formula  system  functional  spin density integrated over the atom's Voronoi cell [electrons]
elemental silicon  N–vacancy pair (Vac_Si–N_Si), charge 0, spin 1/2, about Cs symmetry, nucleus: Si with 4 Si at 2.35 to 2.37 Å, 3.82 Å from the atom with the most spin, mean of 2 alike  r2SCAN on HSE06 geometries  0.037